{"formula": "HN(CH3)2(a) → CH3NHCH2(a) + H(a) on the Ru(0001) facet", "xc": "RPBE//rev-vdW-DF2", "remark": "not checked against measurements", "reaction energy (each species adsorbed separately) [eV]": -0.08}